{"compound": "interstitial hydrogen close to the interface between pseudomorphic Al0.25Ga0.75N and GaN(0001)", "system": "2.5 Å into the Al0.25Ga0.75N from interface 1, the Ga face, (0001), of GaN against Al0.25Ga0.75N, bonded to 1 Ga + 1 N at charge +1, bonded to 1 Al + 2 Ga at charge -1", "method": "HISS", "remark": "one site in one model; shallow levels aren't counted; its depth differs with its charge", "most stable defect charge state with the Fermi energy at the valence-band maximum of GaN [e]": 1, "stable charge state at the CBM of GaN [e]": -1}